Ga₇N₃P₃Sb (R3m) / WC / density of states within about 0.4 eV of the Fermi energy: 0.116 states/eV per atom
Co₃Fe₂Ge (P-3m1), under uniaxial strain of -1% in the [0001] direction / WC / net spin moment: 1.6 μ_B/atom
O₂Sc₂Se (P-3m1) / DFT-r2SCAN / harmonic average of the effective mass of holes over crystal directions: 0.504 m_e / G_Hill: 76.26 GPa / modulus of elasticity (Hill average): 193.0 GPa / elastic stiffness constant C11: 225.7 GPa / elastic stiffness constant C12: 92.31 GPa
Cu₂In₂STe₃ (C2) / PET-MAD-S 1.6 (machine-learned potential) / bulk modulus B: 52 GPa